crystal & space group & system & functional & result \\
\hline
orthorhombic Cs2SeS2 & Cmc21 & neutral selenium vacancy defect, 40 atoms/cell & r2SCAN+rVV10 & calculated widest gap near the Fermi level 1.189 eV; calculated gap between filled and empty levels 1.189 eV \\
LiNbO3-type ZnTiO3 & - & chromium substitutional on titanium, 1/8 substitution & r²SCAN & calculated gap between filled and empty levels 0.506 eV \\
rhombohedral LaZnAsN & R3m & - & r²SCAN & formation energy -0.9 eV/atom \\
monoclinic BeMg2SeS2 & Cm & - & PET-OMAD-S (machine-learned potential) & shear modulus (Hill average) 19.36 GPa; Young's modulus (Hill average) 52.39 GPa; highest zone-centre vibration of the computed cell 577.2 cm⁻¹; Poisson's ratio (Hill average) 0.353; longitudinal speed of sound in a polycrystal 5.627 km/s; transverse speed of sound in a polycrystal 2.682 km/s \\
orthorhombic PbTi2O5 (1 0 0) & Pmmn & 7.4 Å thick & HSE & calculated band gap 4.4 eV \\
monoclinic CaAl2O4 & P21/m & strontium substitutional on calcium, 1/4 substitution & GW (G0W0@r2SCAN) & calculated widest gap near the Fermi level 7.396 eV; calculated gap between filled and empty levels 7.396 eV \\
Ti2Ni3Cu3 & R32 & - & MACE-MPA-0 (machine-learned potential) & lowest optical phonon at the zone centre (negative if imaginary) 82.17 cm⁻¹ \\
hexagonal RbLuO2 & P63/mmc & neutral lutetium vacancy defect, vs. pure elements, 32 atoms/cell & GGA-PBEsol & formation energy 12.5 eV \\
trigonal SrCaSi & P31m & neutral nitrogen at an interstitial site, 27 atoms/cell & HSE & net spin moment of the cell 1 μB; largest spin moment on one atom 0.050 μB \\
orthorhombic BaAu2SnSe4 & I222 & - & PET-OMat-S (machine-learned potential) & elastic Debye temperature 118.3 K \\
rhombohedral Pd3NiGa4 & R3 & zinc substitutional on gallium (next to 6 Ga, 1 Ni and 6 Pd), x_Zn = 6.25% & GGA-PBEsol & density of states within about 0.4 eV of the Fermi level 0.353 states/eV per atom \\
6R-TaS2 & - & chromium substitutional on tantalum (site 1 of 2), 1/8 substitution & r2SCAN+rVV10 & spin polarisation near the Fermi level -9.30 %; largest spin moment on one atom 2.658 μB \\
hexagonal HfCuZn (10-10) & P-62m & 17.5 Å thick & HSE12 & work function 3.9 eV \\
rhombohedral LiSnBr3 (11-20) & R3c & 7.2 Å thick & PET-OMAD-S (machine-learned potential) & surface energy 0.1 J/m2 \\
monoclinic Na2TlInS4 & P2/m & cadmium substitutional on thallium, 1/4 substitution & GGA-PBEsol & net spin moment of the cell 0.960 μB; largest spin moment on one atom 0.086 μB \\
Mg3Pt2PdGa3 & P-62m & (10-10) surface, 12.0 Å film & HSE & calculated band gap 0.0 eV \\